{"formula": "Pca2₁ HfO2 with 3.12% Ba on cation sites, compensated by vacancies on 1.56% of O sites", "case": "σ = 0, Hf31BaO63 SQS (one configuration), monodomain, direction 1 = longest axis, direction 3 = +P defined from the fluorite structure", "xc": "DFT (PBEsol)", "remark": "not checked against measurements", "elastic constant C11 [GPa]": 369, "elastic constant C22 [GPa]": 362, "elastic constant C33 [GPa]": 365, "elastic constant C23 [GPa]": 120, "elastic constant C13 [GPa]": 111, "elastic constant C12 [GPa]": 139}
{"formula": "wurtzite AlN with 8.33% Zn and 8.33% Ti on the cation sublattice", "case": "(0001) film, +1% epitaxial strain, one Al40Zn4Ti4N48 SQS supercell, single-domain state", "xc": "DFT-LDA", "remark": "not checked against measurements", "elastic constant C11 [GPa]": 350, "elastic constant C12 [GPa]": 137, "elastic constant C13 [GPa]": 121, "elastic constant C33 [GPa]": 288, "elastic constant C44 [GPa]": 108}
{"formula": "wurtzite ZnO with hafnium substituted on 2.08% of cation sites and a compensating cation-vacancy concentration of 2.08% of cation sites", "case": "zero pressure, one Zn46HfO48 SQS, single-domain state", "xc": "DFT-LDA", "remark": "not checked against measurements", "elastic constant C11 [GPa]": 207, "elastic constant C12 [GPa]": 131, "elastic constant C13 [GPa]": 112, "elastic constant C33 [GPa]": 203, "elastic constant C44 [GPa]": 36}
{"formula": "polar orthorhombic (Pca21) HfO2 with Ti on 12.5% of the cation sites", "case": "coherently strained (111) film, +2% biaxial, disorder represented by one Hf28Ti4O64 quasirandom cell, single ferroelectric domain, 1-axis long, 3-axis parallel to the fluorite-referenced polarization", "xc": "r2SCAN meta-GGA", "remark": "not checked against measurements", "elastic constant C11 [GPa]": 105, "elastic constant C22 [GPa]": 345, "elastic constant C33 [GPa]": 330, "elastic constant C23 [GPa]": 82, "elastic constant C13 [GPa]": -21, "elastic constant C12 [GPa]": 28}
{"formula": "wurtzite AlN with Li on 4.17% of the cation sites and Hf on 8.33% of the cation sites", "case": "stress-free, one quasi-random Al42Hf4Li2N48 cell, single domain", "xc": "DFT-LDA", "remark": "not checked against measurements", "elastic constant C11 [GPa]": 346, "elastic constant C12 [GPa]": 139, "elastic constant C13 [GPa]": 121, "elastic constant C33 [GPa]": 296, "elastic constant C44 [GPa]": 104}
{"formula": "wurtzite AlN with Y on 8.33% of the cation sites", "case": "(0001) film at +2% biaxial strain, one quasi-random Al44Y4N48 cell, single domain", "xc": "DFT (PBEsol)", "remark": "not checked against measurements", "elastic constant C11 [GPa]": 308, "elastic constant C12 [GPa]": 115, "elastic constant C13 [GPa]": 110, "elastic constant C33 [GPa]": 255, "elastic constant C44 [GPa]": 109}
{"formula": "wurtzite-type AlN with scandium substituted on 16.7% of the cation sites", "case": "(0001) film, +3% epitaxial strain, one Al40Sc8N48 SQS supercell, single-domain state", "xc": "r2SCAN+rVV10", "remark": "not checked against measurements", "elastic constant C11 [GPa]": 314, "elastic constant C12 [GPa]": 117, "elastic constant C13 [GPa]": 120, "elastic constant C33 [GPa]": 205, "elastic constant C44 [GPa]": 127}
{"formula": "wurtzite-type GaN with boron substituted on 16.7% of the cation sites", "case": "(0001) film, +1% epitaxial strain, one Ga40B8N48 SQS supercell, single-domain state", "xc": "DFT-LDA", "remark": "not checked against measurements; linear only in small strains", "elastic constant C11 [GPa]": 386, "elastic constant C12 [GPa]": 129, "elastic constant C13 [GPa]": 109, "elastic constant C33 [GPa]": 411, "elastic constant C44 [GPa]": 112}
{"formula": "wurtzite Zn0.67Mg0.33O with aluminum substituted on 12.5% of cation sites and a compensating cation-vacancy concentration of 6.25% of cation sites", "case": "zero pressure, one Zn23Mg16Al6O48 SQS, single-domain state", "xc": "HSE06 hybrid DFT", "remark": "not checked against measurements", "elastic constant C11 [GPa]": 192, "elastic constant C12 [GPa]": 101, "elastic constant C13 [GPa]": 86, "elastic constant C33 [GPa]": 161, "elastic constant C44 [GPa]": 47}
{"formula": "wurtzite-type GaN with lanthanum substituted on 8.33% of the cation sites", "case": "(0001) film, -1% epitaxial strain, one Ga44La4N48 SQS supercell, single-domain state", "xc": "r2SCAN meta-GGA", "remark": "not checked against measurements", "elastic constant C11 [GPa]": 315, "elastic constant C12 [GPa]": 140, "elastic constant C13 [GPa]": 106, "elastic constant C33 [GPa]": 346, "elastic constant C44 [GPa]": 78}
{"formula": "polar orthorhombic (Pca21) ZrO2 with Y on 3.12% of the cation sites and F on 1.56% of the anion sites", "case": "stress-free, one quasi-random Zr31YO63F cell, single domain, axis 1 the long one and 3 along the polarization as counted from fluorite", "xc": "r2SCAN meta-GGA", "remark": "not checked against measurements", "elastic constant C11 [GPa]": 349, "elastic constant C22 [GPa]": 382, "elastic constant C33 [GPa]": 376, "elastic constant C23 [GPa]": 126, "elastic constant C13 [GPa]": 102, "elastic constant C12 [GPa]": 135}
{"formula": "wurtzite-type GaN with lanthanum substituted on 33.3% of the cation sites", "case": "(0001) film, 0% epitaxial strain, one Ga32La16N48 SQS supercell, single-domain state", "xc": "r2SCAN+rVV10", "remark": "not checked against measurements", "elastic constant C11 [GPa]": 174, "elastic constant C12 [GPa]": 101, "elastic constant C13 [GPa]": 102, "elastic constant C33 [GPa]": 211, "elastic constant C44 [GPa]": 34}
{"formula": "wurtzite Zn0.67Mg0.33O with zirconium substituted on 4.17% of cation sites and a compensating cation-vacancy concentration of 4.17% of cation sites", "case": "zero pressure, one Zn28Mg16Zr2O48 SQS, single-domain state", "xc": "DFT-LDA", "remark": "not checked against measurements", "elastic constant C11 [GPa]": 188, "elastic constant C12 [GPa]": 116, "elastic constant C13 [GPa]": 101, "elastic constant C33 [GPa]": 129, "elastic constant C44 [GPa]": 43}
{"formula": "wurtzite AlN with Ca on 2.08% of the cation sites and O on 2.08% of the anion sites", "case": "zero pressure, one Al47CaN47O SQS, single-domain state", "xc": "HSE06 hybrid DFT", "remark": "not checked against measurements", "elastic constant C11 [GPa]": 392, "elastic constant C12 [GPa]": 141, "elastic constant C13 [GPa]": 111, "elastic constant C33 [GPa]": 363, "elastic constant C44 [GPa]": 118}
{"formula": "wurtzite GaN with 16.7% Zn and 16.7% Si on the cation sublattice", "case": "(0001) film, -2% epitaxial strain, one Ga32Zn8Si8N48 SQS supercell, single-domain state", "xc": "DFT (PBEsol)", "remark": "not checked against measurements", "elastic constant C11 [GPa]": 370, "elastic constant C12 [GPa]": 157, "elastic constant C13 [GPa]": 106, "elastic constant C33 [GPa]": 415, "elastic constant C44 [GPa]": 86}
{"formula": "Pca2₁ ZrO2 with 3.12% Ba on cation sites, compensated by vacancies on 1.56% of O sites", "case": "coherently strained (111) film, +3% biaxial, disorder represented by one Zr31BaO63 quasirandom cell, single ferroelectric domain, 1-axis long, 3-axis parallel to the fluorite-referenced polarization", "xc": "DFT (PBEsol)", "remark": "not checked against measurements", "elastic constant C11 [GPa]": 216, "elastic constant C22 [GPa]": 312, "elastic constant C33 [GPa]": 320, "elastic constant C23 [GPa]": 91, "elastic constant C13 [GPa]": 51, "elastic constant C12 [GPa]": 69}
{"formula": "Pca2₁ HfO2 with 6.25% Yb on cation sites, compensated by vacancies on 1.56% of O sites", "case": "σ = 0, Hf30Yb2O63 SQS (one configuration), monodomain, direction 1 = longest axis, direction 3 = +P defined from the fluorite structure", "xc": "DFT-LDA", "remark": "not checked against measurements", "elastic constant C11 [GPa]": 411, "elastic constant C22 [GPa]": 402, "elastic constant C33 [GPa]": 395, "elastic constant C23 [GPa]": 138, "elastic constant C13 [GPa]": 135, "elastic constant C12 [GPa]": 169}
{"formula": "wurtzite-type GaN with scandium substituted on 16.7% of the cation sites", "case": "(0001) film, +2% epitaxial strain, one Ga40Sc8N48 SQS supercell, single-domain state", "xc": "r2SCAN+rVV10", "remark": "not checked against measurements", "elastic constant C11 [GPa]": 293, "elastic constant C12 [GPa]": 118, "elastic constant C13 [GPa]": 107, "elastic constant C33 [GPa]": 268, "elastic constant C44 [GPa]": 91}
{"formula": "Pca2₁ Hf0.5Zr0.5O2 with 9.38% Cd on cation sites, compensated by vacancies on 4.69% of O sites", "case": "σ = 0, Zr15Hf14Cd3O61 SQS (one configuration), monodomain, direction 1 = longest axis, direction 3 = +P defined from the fluorite structure", "xc": "DFT (PBEsol)", "remark": "not checked against measurements; the polar phase is strongly distorted; a more distorted form of the stress-free polar phase is lower", "elastic constant C11 [GPa]": 294, "elastic constant C22 [GPa]": 365, "elastic constant C33 [GPa]": 365, "elastic constant C23 [GPa]": 128, "elastic constant C13 [GPa]": 109, "elastic constant C12 [GPa]": 123}
{"formula": "wurtzite GaN with 25% Be and 25% Hf on the cation sublattice", "case": "zero pressure, one Ga24Be12Hf12N48 SQS, single-domain state", "xc": "DFT (PBEsol)", "remark": "not checked against measurements", "elastic constant C11 [GPa]": 261, "elastic constant C12 [GPa]": 133, "elastic constant C13 [GPa]": 117, "elastic constant C33 [GPa]": 242, "elastic constant C44 [GPa]": 84}
{"formula": "ZrO2 in the polar orthorhombic Pca2₁ phase with Sr on 6.25% of the cation sublattice, layered by filling adjacent cation planes ⊥ b in turn, and charge-compensating vacancies on 3.12% of O sites", "case": "zero stress, Zr30Sr2O62 supercell, single domain, axis 1 ∥ long axis, axis 3 ∥ P (fluorite reference)", "xc": "r2SCAN meta-GGA", "remark": "not checked against measurements", "elastic constant C11 [GPa]": 302, "elastic constant C22 [GPa]": 339, "elastic constant C33 [GPa]": 355, "elastic constant C23 [GPa]": 117, "elastic constant C13 [GPa]": 94, "elastic constant C12 [GPa]": 119}
{"formula": "wurtzite-type Al0.75Sc0.25N with gallium substituted on 16.7% of the cation sites", "case": "(0001) film, +3% epitaxial strain, one Al28Sc12Ga8N48 SQS supercell, single-domain state", "xc": "DFT-LDA", "remark": "not checked against measurements", "elastic constant C11 [GPa]": 292, "elastic constant C12 [GPa]": 129, "elastic constant C13 [GPa]": 127, "elastic constant C33 [GPa]": 176, "elastic constant C44 [GPa]": 114}
{"formula": "wurtzite-type GaN with yttrium substituted on 16.7% of the cation sites", "case": "(0001) film, +3% epitaxial strain, one Ga40Y8N48 SQS supercell, single-domain state", "xc": "DFT-LDA", "remark": "not checked against measurements", "elastic constant C11 [GPa]": 257, "elastic constant C12 [GPa]": 106, "elastic constant C13 [GPa]": 102, "elastic constant C33 [GPa]": 246, "elastic constant C44 [GPa]": 85}
{"formula": "wz-AlN:In (16.7 at.% of cations) with In in unbroken [0001] columns", "case": "unstrained single-domain Al40In8N48 supercell", "xc": "r2SCAN+rVV10", "remark": "not checked against measurements", "elastic constant C11 [GPa]": 367, "elastic constant C12 [GPa]": 137, "elastic constant C13 [GPa]": 106, "elastic constant C33 [GPa]": 360, "elastic constant C44 [GPa]": 106}